First-principles data

Sc6Pd5Zn in Cmmm by DFT (r2SCAN) → width of the energy range where the principal components of Re ε differ in sign 0.00 eV, average interband dielectric loss factor ε″ over the 800–2500 nm band 20
GaPt₂Sr₂ in C2/c by DFT (r2SCAN) → width of the energy range where the principal components of Re ε differ in sign 0.00 eV, average interband dielectric loss factor ε″ over the 800–2500 nm band 35
CaLaAu10 in Pmmm by DFT (r2SCAN) → width of the energy range where the principal components of Re ε differ in sign 0.00 eV, average interband dielectric loss factor ε″ over the 800–2500 nm band 31
Sn₈InBa₃ in P3m1 by DFT (r2SCAN) → width of the energy range where the principal components of Re ε differ in sign 0.00 eV, average interband dielectric loss factor ε″ over the 800–2500 nm band 69